Computed values

Beᵢ in α-aluminium oxide [R-3c, no. 167] (in the lowest-lying minimum on its diffusion path) was studied in r2SCAN (remark: not checked against measurements), where its lowest eigenvalue of the elastic dipole tensor in charge state +2, with the Fermi level at the VBM (positive for lattice expansion) equals -3.6 eV, its median eigenvalue of Pij for q = +2 and EF = Ev (positive = lattice expansion) equals -3.6 eV and its largest principal value of the elastic dipole tensor in charge state +2 with the Fermi level at the VBM (positive for lattice expansion) equals 29.4 eV.

The B(C)-N(C) associate in 4H-silicon carbide (minimum-energy configuration at every charge state) was studied in HSE06 (remark: not checked against measurements), where its lowest eigenvalue of the elastic dipole tensor in charge state +1, with the Fermi level at the VBM (positive for lattice expansion) equals -2.2 eV, its median eigenvalue of Pij for q = +1 and EF = Ev (positive = lattice expansion) equals 2.7 eV and its largest principal value of the elastic dipole tensor in charge state +1 with the Fermi level at the VBM (positive for lattice expansion) equals 7.8 eV.

Within r2SCAN, Os(Al) in aluminum nitride (AlN) (minimum-energy configuration at every charge state) (remark: not checked against measurements) is found to have a lowest eigenvalue of the elastic dipole tensor in charge state +1, with the Fermi level at the VBM (positive for lattice expansion) of 4.4 eV, a median eigenvalue of Pij for q = +1 and EF = Ev (positive = lattice expansion) of 4.4 eV and a largest principal value of the elastic dipole tensor in charge state +1 with the Fermi level at the VBM (positive for lattice expansion) of 6.7 eV.

Within HSE06, the F(O)-Nᵢ associate in monoclinic hafnium dioxide (minimum-energy configuration at every charge state) (remark: the pair may not be bound; the supercell may bias an open shell's anisotropy; not checked against measurements) is found to have a lowest eigenvalue of the elastic dipole tensor in charge state +3, with the Fermi level at the VBM (positive for lattice expansion) of 2.6 eV, a median eigenvalue of Pij for q = +3 and EF = Ev (positive = lattice expansion) of 13.0 eV and a largest principal value of the elastic dipole tensor in charge state +3 with the Fermi level at the VBM (positive for lattice expansion) of 15.1 eV.

C(O) in β-gallia (minimum-energy configuration at every charge state) was studied in DD-r2SCAN (remark: not checked against measurements), where its lowest principal value of the force dipole tensor at defect charge q = 0 (positive when it dilates the crystal) equals -5.1 eV, its middle principal value of the elastic dipole tensor Pij at q = 0 (positive = expands the crystal) equals 10.6 eV and its largest principal value of the elastic dipole tensor in charge state 0 (positive for lattice expansion) equals 12.1 eV.

N(O) in bixbyite indium sesquioxide (minimum-energy configuration at every charge state) was studied in r2SCAN (remark: not checked against measurements), where its lowest eigenvalue of the elastic dipole tensor in charge state -1, with the Fermi level at the VBM (positive for lattice expansion) equals 3.0 eV, its median eigenvalue of Pij for q = -1 and EF = Ev (positive = lattice expansion) equals 3.4 eV and its largest principal value of the elastic dipole tensor in charge state -1 with the Fermi level at the VBM (positive for lattice expansion) equals 3.8 eV.

Within DD-r2SCAN, the V(O)-V(O) associate in α-quartz silicon dioxide [P3₂21, no. 154] (minimum-energy configuration at every charge state) (remark: not checked against measurements) is found to have a lowest principal value of the force dipole tensor at defect charge q = 0 (positive when it dilates the crystal) of -11.5 eV, a middle principal value of the elastic dipole tensor Pij at q = 0 (positive = expands the crystal) of -3.9 eV and a largest principal value of the elastic dipole tensor in charge state 0 (positive for lattice expansion) of 0.3 eV.

Within HSE06, the Zn(Ga)-Zn(Ga) associate in IGZO (InGaZnO₄) [P2/m, no. 10] (cation-ordered structure, lowest-energy configuration for each charge state) (remark: the supercell may bias an open shell's anisotropy; not checked against measurements) is found to have a lowest eigenvalue of the elastic dipole tensor in charge state -1, with the Fermi level at the VBM (positive for lattice expansion) of 4.5 eV, a median eigenvalue of Pij for q = -1 and EF = Ev (positive = lattice expansion) of 6.3 eV and a largest principal value of the elastic dipole tensor in charge state -1 with the Fermi level at the VBM (positive for lattice expansion) of 10.8 eV.

Li(Ga) in gallium(III) nitride (GaN) (minimum-energy configuration at every charge state) was studied in HSE06 (remark: not checked against measurements), where its lowest principal value of the force dipole tensor at defect charge q = 0 (positive when it dilates the crystal) equals 2.9 eV, its middle principal value of the elastic dipole tensor Pij at q = 0 (positive = expands the crystal) equals 3.8 eV and its largest principal value of the elastic dipole tensor in charge state 0 (positive for lattice expansion) equals 6.9 eV.

Ni on Si's site in diamond cubic Si [Fd-3m] (in its lowest form at each charge) was studied in HSE06 (remark: the spin is unsure), where its lowest principal value of the force dipole tensor at defect charge q = 0 (positive when it dilates the crystal) equals -10.3 eV, its middle principal value of the elastic dipole tensor Pij at q = 0 (positive = expands the crystal) equals -10.0 eV and its largest principal value of the elastic dipole tensor in charge state 0 (positive for lattice expansion) equals 4.9 eV.

Au on C's site in C [Fd-3m] (in its lowest form at each charge) was studied in r2SCAN (remark: the spin is unsure), where its lowest eigenvalue of the elastic dipole tensor in charge state -1, with the Fermi level at the VBM (positive for lattice expansion) equals 40.5 eV, its median eigenvalue of Pij for q = -1 and EF = Ev (positive = lattice expansion) equals 40.9 eV and its largest principal value of the elastic dipole tensor in charge state -1 with the Fermi level at the VBM (positive for lattice expansion) equals 56.9 eV.